First-principles data

According to DFT (r2SCAN), β-MoGe2(001) (slab: large) has an adsorption energy of N by r2SCAN of -0.32 eV, an adsorption energy of O by r2SCAN of 0.58 eV and an adsorption energy of N less that of O by r2SCAN of -0.903 eV.